First-principles data

Compound & Space group & Theory & Result \\
\hline
RaGdFe2O5 (radium gadolinium iron oxide) & #123 & HSE06 & theoretical minimum direct energy gap 1.52 eV; theoretical E_g^SOC 1.49 eV \\
Ti-Nb-Pt compound Ti3Nb2Pt & #65 & r2SCAN & ρλ figure of merit along the worst transport axis 11.6 ×10⁻¹⁶ Ω m² \\
MgNiGe2O6 & C2/c & r²SCAN+U & electron effective mass m* 0.37 m_0 \\
C3H4AgN3 & #33 & r²SCAN+rVV10 & electron effective mass for density of states calculations 1.3 m_0; effective DOS N_c (T = 300 K) 3.9e+19 cm^-3; energy separation to the next conduction band 0.47 eV; m_h* 4.8 m_0; hole DOS effective mass 16 m_0; N_V (300 K) 1.6e+21 cm^-3 \\
Rb2AsOF5 & #107 & r2SCAN & formation energy per atom -2.5 eV per atom \\
ScPtB4 (scandium platinum boride) & #55 & r2SCAN & density of states at the Fermi level 0.28 per eV per atom \\
BaSr2SbN & #123 & r²SCAN+rVV10 & optical absorption per unit volume of a small spherical particle in water between 400 and 700 nm 8.3 μm²/μm³; optical absorption per unit volume of a small spherical particle in water between 700 and 1350 nm 1.6 μm²/μm³ \\
Cs2NbCl6 (cesium niobium chloride) & #139 & r²SCAN+rVV10 & electron effective mass in the ab plane 9.1 m_0; m_e* along c 5.5 m_0 \\